At the SevenNet-l3i5 (machine-learned potential) level, Ni2AuZn (I-4m2, no. 119) shows a lowest optical phonon at the zone centre (negative if imaginary) of 94.38 cm⁻¹.
According to PBEsol, Ir2CoAl (P3m1) has a lowest optical phonon at the zone centre (negative if imaginary) of 75.22 cm⁻¹.
According to PBEsol, Ca3InN3 (Cmcm, no. 63) has a lowest optical phonon at the zone centre (negative if imaginary) of 102.1 cm⁻¹.
At the PBEsol level, NiNbO4 (C2/m, no. 12) shows a lowest optical phonon at the zone centre (negative if imaginary) of 98.53 cm⁻¹.
At the PBEsol level, Hf2Zn2Ga (P4/mbm) shows a lowest optical phonon at the zone centre (negative if imaginary) of 56.92 cm⁻¹.
According to rVV10, Si2Te2I (P-1, no. 2) has a lowest optical phonon at the zone centre (negative if imaginary) of 27.35 cm⁻¹.
According to SevenNet-l3i5 (machine-learned potential), Ag5F3Br2 (C2/m, no. 12) (remark: doubtful: it relaxed to a cell whose proportions differ from the given one's by over 8%) has a lowest optical phonon at the zone centre (negative if imaginary) of 15.97 cm⁻¹.
At the SevenNet-0 (machine-learned potential) level, Ni3B (I-4) shows a lowest optical phonon at the zone centre (negative if imaginary) of 74.19 cm⁻¹.
At the PBEsol level, RhCu5 (Cmmm, no. 65) shows a lowest optical phonon at the zone centre (negative if imaginary) of 145.4 cm⁻¹.
At the PET-MAD-S 1.6 (machine-learned potential) level, LiSrZnF6 (P312, no. 149) shows a lowest optical phonon at the zone centre (negative if imaginary) of 87.28 cm⁻¹.
At the PBEsol level, TiTa2Si2 (P4/mbm) shows a lowest optical phonon at the zone centre (negative if imaginary) of 99.07 cm⁻¹.
According to PBEsol, FeCo6Ga3 (P2_1/m, no. 11) has a lowest optical phonon at the zone centre (negative if imaginary) of 100.6 cm⁻¹.
At the MACE-MPA-0 (machine-learned potential) level, Hf4C2SiGe (P-6m2, no. 187) shows a lowest optical phonon at the zone centre (negative if imaginary) of 60.59 cm⁻¹.
According to PET-OMat-S (machine-learned potential), BaAgInP2 (C2/m) has a lowest optical phonon at the zone centre (negative if imaginary) of 36.06 cm⁻¹.
At the r²SCAN level, Fe2Rh6B (Fm-3m) shows a lowest optical phonon at the zone centre (negative if imaginary) of 77.11 cm⁻¹.
According to PBEsol, MnFe7 (I4/mmm) has a lowest optical phonon at the zone centre (negative if imaginary) of 203.9 cm⁻¹.